DFT results

MgCd3Te4 (space group Pc) by PBEsol → formation energy -0.48 eV/atom
Ba2FePbO6 (space group Fm-3m, #225) by LDA (remark: not the ground state; doubtful: it includes the strain energy of another functional's geometry) → formation energy -2.19 eV/atom
Na2PdS2 (space group Cmc2_1, #36) by PET-OMat-S (machine-learned potential) → formation energy -0.86 eV/atom
RbSnTe2 (space group I4/mcm, #140) by PET-OMat-S (machine-learned potential) → formation energy -0.57 eV/atom
HfZr2Si2 (space group P3m1, #156) by PBEsol → formation energy -0.27 eV/atom
NaCrF6 (space group Fm-3m) by r2SCAN → formation energy -2.55 eV/atom
Hf2Sn3S10 (space group C2/m, #12) by PET-MAD-S 1.6 (machine-learned potential) (remark: doubtful: it includes the strain energy of another functional's geometry) → formation energy -1.01 eV/atom
MgGaInSe2STe (space group P1) by PET-MAD-S 1.6 (machine-learned potential) → formation energy -0.88 eV/atom
IrPtRh4Ni2Al8 (space group Imm2, #44) by PBEsol → formation energy -0.90 eV/atom
Au2CuIn (space group I4/mmm, #139) by r2SCAN → formation energy -0.10 eV/atom
SrCaIr2O6 (space group C2/m) by PBEsol (remark: doubtful) → formation energy -1.75 eV/atom
Sr2Mn4GaSi3 (space group Amm2, #38) by HSE06 (remark: doubtful: it includes the strain energy of another functional's geometry) → formation energy -0.05 eV/atom
ordered Zr0.5Ti2.5S4 (space group Cmmm, #65) by PBEsol → formation energy -1.49 eV/atom
HfCr3Al2C2 (space group P3m1, #156) by RPA@r2SCAN → formation energy -0.26 eV/atom
TaMoN (space group P4/nmm, #129) by LDA (remark: doubtful: it includes the strain energy of another functional's geometry) → formation energy -1.04 eV/atom
LaCoNb2O7Cl (space group P4/mmm, #123) by PBEsol → formation energy -2.51 eV/atom
Cr2Ru3Sn (space group P4/mmm, #123) by BEEF-vdW (remark: doubtful: it includes the strain energy of another functional's geometry) → formation energy 0.16 eV/atom
Sc2TiVO6 (space group R3) by r2SCAN (remark: not the ground state) → formation energy -3.40 eV/atom
ZrNbNi2Si4 (space group P4mm, #99) by revTPSS (remark: doubtful: it includes the strain energy of another functional's geometry) → formation energy -0.72 eV/atom
PdAgZnIn (space group F-43m, #216) by RPA@r2SCAN → formation energy -0.31 eV/atom
IrNi (space group Pm-3m) by PET-OMat-S (machine-learned potential) → formation energy 0.14 eV/atom
AgInSn (space group C2/m, #12) by r2SCAN (remark: doubtful: it includes the strain energy of another functional's geometry) → formation energy 0.09 eV/atom
Zn3PrBi2 (space group P-3m1, #164) by MACE-MPA-0 (machine-learned potential) → formation energy -0.21 eV/atom
Sc3TiO (space group Pm-3m, #221) by r2SCAN (remark: not the ground state) → formation energy -1.24 eV/atom